Formula, Space group, System, Theory, Remark, Result
gold indium antimonide AuInSb, "P3m1, #156", "(11-20) facet, 8.1 Å thin film", r²SCAN, -, surface energy 0.62 J/m2
zirconium nickel phosphide Zr2Ni2P3, "P-1, #2", "point defect Au_{Ni} (site 1 of 2), 1 in every 8 substituted", WC, -, electronic DOS in a window of about ±0.4 eV centered on the Fermi energy 0.439 states/eV per atom
terbium silver telluride TbAgTe2, "P-42_1m, #113", "(001) facet, 9.4 Å thin film", PBEsol, not the ground state, E_vac − E_CBM 4.90 eV
manganese iron germanide Mn3Fe2Ge3, "P6_3/mcm, #193", -, r²SCAN, -, computed energy band gap 0.00 eV